First-principles data

Ag6ScF12 in R-3 was studied in r2SCAN, where its Pugh ratio (K/G) equals 4.43, its longitudinal speed of sound equals 3.94 km s⁻¹, its S-wave velocity VS equals 1.64 km s⁻¹, its average elastic wave velocity vm equals 1.86 km s⁻¹, its Debye temp. equals 225 K and its minimal lattice thermal conductivity (k_min) equals 0.67 W/(m K).
Within r2SCAN, BeAlSiO4(OH) in P21/c is found to have an Al NQCC (absolute value) of 4.38 MHz, a highest ν_NQR(Al) of 1.23 MHz, a Vzz(H) of 4.18 ×10²¹ V/m², a ηQ(H) of 0.07, a H NQCC (absolute value) of 0.289 MHz and a highest ν_NQR(H) of 0.221 MHz.
Within r2SCAN, HoZnSn2 in P4/nmm is found to have a shortest Zn–Sn bond length of 2.79 Å, a nearest-neighbour spacing d(Sn–Sn) of 3.05 Å and a shortest Ho–Sn bond length of 3.13 Å.
Within r2SCAN, cubic K3AlF6 is found to have a Pugh ratio (K/G) of 3.34, a longitudinal speed of sound of 4.85 km s⁻¹, a S-wave velocity VS of 2.24 km s⁻¹, an average elastic wave velocity vm of 2.53 km s⁻¹, a Debye temp. of 301 K and a minimal lattice thermal conductivity (k_min) of 0.83 W/(m K).
Within r²SCAN+U, V2O2(AsO4) in P212121 is found to have a magnetic moment per atom of 0.3 Bohr magnetons per atom.
Within r2SCAN, AcAg2 in P6/mmm is found to have an electronic DOS at the Fermi energy of 0.54 per eV per atom.
Within r2SCAN, TbAl in Pbcm is found to have a n(Tb 5d) per atom summed over filled states of 2.2, a terbium 5d band centre (filled states only, Fermi level at zero) of -1.65 eV, a n(Al 3p) per atom summed over filled states of 2.3 and an aluminum 3p band centre (filled states only, Fermi level at zero) of -2.28 eV.
MgRh3(SO4)6 in R3 was studied in r2SCAN, where its magnetic polarization J equals 0.027 T and its spin polarisation at the Fermi level equals -98 %.
Cu2GaTeS2 in Cc was studied in r2SCAN, where its E_form equals -0.4 eV/atom.
ScZnGaSi in Pmmm was studied in r2SCAN, where its n(Sc 3d) per atom summed over filled states equals 2.3, its scandium 3d band centre (filled states only, Fermi level at zero) equals -2.50 eV, its n(Zn 3d) per atom summed over filled states equals 9.9, its zinc 3d band centre (filled states only, Fermi level at zero) equals -7.87 eV, its n(Ga 4s) per atom summed over filled states equals 1.3 and its gallium 4s band centre (filled states only, Fermi level at zero) equals -6.81 eV.
Within r2SCAN, Ag2AlSnS4 in I-4 is found to have a n(S 3p) per atom summed over filled states of 4.8 and a sulfur 3p band centre (filled states only, Fermi level at zero) of -3.99 eV.
Within r2SCAN, MgAu2In in Pmmn is found to have a product of resistivity and electron mean free path along the least favourable axis of 12.0 ×10⁻¹⁶ Ω m².
Within r2SCAN, η-Mo6Ni6C is found to have an absorption cross section per particle volume (C_abs/V) for a small sphere immersed in water, 400 to 700 nm of 10 μm²/μm³ and an absorption cross section per particle volume (C_abs/V) for a small sphere immersed in water, 700 to 1350 nm of 2.9 μm²/μm³.
Within r²SCAN+rVV10, NaAuThSe3 in Cmcm is found to have an energy offset between the first and second valence bands of 0.10 eV.
Within r²SCAN+rVV10, GeBrCl in P-1 is found to have a computed Eg (direct) of 3.03 eV.
Within r2SCAN, Ti6CuSn2 in P-62m is found to have a volume scaling exponent of the magnetic moment of 4.05 and a bulk modulus (K) of 111 GPa.
Within r2SCAN, Hf5Zn4Al in P4/mmm is found to have an E_form of -0.2 eV/atom.
Y3Ir2PtSn3 in P-62m was studied in r2SCAN, where its electronic DOS at the Fermi energy equals 0.44 per eV per atom.
Zr3Ru2Ir in P4/mmm was studied in r2SCAN, where its E_form equals -0.8 eV/atom.
Within r2SCAN, Cr4AuGaC2 in P-6m2 is found to have a λ at the reflectance dip of 420 nm and a reflectance at the dip of 43 %.
Within r2SCAN, the 121Sb Mössbauer spectrum of Y2Ag3SbSe6 in C2/m is found to have a Sb IS vs. InSb of -7.71 mm/s, a quadrupolar coupling constant at the Sb nucleus of -1.08 mm/s, a Vzz(Sb) of 2.47 ×10²¹ V/m² and a ηQ(Sb) of 0.77.
Within r2SCAN, La3NiPt2In3 in P-62m is found to have a computed band gap in the presence of spin-orbit coupling of 0.00 eV.
Cs3InCl4 in Cmcm was studied in HSE06, where its computed electronic band gap equals 4.0 eV.
CsRbSe5 in Cm was studied in r²SCAN+rVV10, where its average QTAIM charge of Cs equals 0.78 e, its average QTAIM charge of Rb equals 0.82 e and its average QTAIM charge of Se equals -0.32 e.
Within r2SCAN, Ca2PtGa6 in P-3m1 is found to have a ħω_p (intraband, unscreened) of 4.94 eV, a lowest unscreened intraband plasma energy over electric-field directions of 4.82 eV, a lowest plasmon energy of 14.03 eV, a plasmonic quality factor −ε1/ε2 at 633 nm of 0.70, a fraction of incident sunlight absorbed by an opaque specimen of 32 % and a luminous transmittance T_lum for a 10 nm thin film of 24 %.
SrMg in C2/m was studied in r2SCAN, where its Vzz(Sr) equals -1.23 ×10²¹ V/m², its ηQ(Sr) equals 0.02, its Sr NQCC (absolute value) equals 9.10 MHz, its highest ν_NQR(Sr) equals 1.52 MHz, its Vzz(Mg) equals -0.21 ×10²¹ V/m² and its ηQ(Mg) equals 0.92.
MgRh2P in Cmcm was studied in r2SCAN, where its n(Rh 4d) per atom summed over filled states equals 8.5, its rhodium 4d band centre (filled states only, Fermi level at zero) equals -2.89 eV, its n(P 3p) per atom summed over filled states equals 3.5 and its phosphorus 3p band centre (filled states only, Fermi level at zero) equals -5.56 eV.
Within HSE06, CaCuGe2O6 in P21/c is found to have a computed electronic band gap of 4.2 eV.
Within r2SCAN, Sr3Pd2Sn4 in C2/m is found to have an imaginary part of the interband dielectric function at 3 eV of 12 and an imaginary part of the interband dielectric function at 5 eV of 6.0.
Within r²SCAN+rVV10, GdPoAt in Pmmn is found to have a V/N of 41 Å³/atom.
Within r2SCAN, Sr2Pd6InSb in C2/m is found to have an average QTAIM charge of Sr of 1.46 e, an average QTAIM charge of Pd of -0.57 e, an average QTAIM charge of In of 0.36 e and an average QTAIM charge of Sb of 0.11 e.
Ca3Ru4Si4 in I-43m was studied in r2SCAN, where its ħω_p (intraband, unscreened) equals 1.80 eV, its lowest plasmon energy equals 16.99 eV, its plasmonic quality factor −ε1/ε2 at 633 nm equals 0.24, its fraction of incident sunlight absorbed by an opaque specimen equals 46 %, its luminous transmittance T_lum for a 10 nm thin film equals 40 % and its mean imaginary part of the interband dielectric function from 800 to 2500 nm equals 40.